Computed values

- a-Si3N4 with 4.3 NH2/nm² and 4.3 NH/nm², etch step (*N)2(*NH)Si(NH2) + HF(g) → (*N)2SiF(NH2)···*NH2 (HF adding across the Si-N back bond (to *NH)), at the Si that starts bonded to N at 1.71, N at 1.71, N at 1.81 and N at 1.85 Å, 1.16 nm² cell: r2SCAN+rVV10 (remark: not checked against measurements; its edge-sharing tetrahedra may be unusually reactive; one patch of a glass that a learned potential made; one site of one small amorphous model; other bonds change too; the surface is metastable, as it has a lower form) reaction energy (from the separated reactants to the product) -2.89 eV
- reaction SiCH3* → CH3* + Si* on Co/Si-terminated CoSi(100) precovered with 7.7 O per nm², supercell area of 1.17 nm²: RPBE//rev-vdW-DF2 (remark: not checked against measurements; the surface itself rearranges; the layer rearranges into a lower form than its reference; the layer has a lower arrangement that the search missed) reaction energy (each species adsorbed separately) 0.42 eV